Calculated properties

O6PbSnSr2 (P4mm); PBEsol; energy relative to the Pmm2 structure: -0.54 meV/atom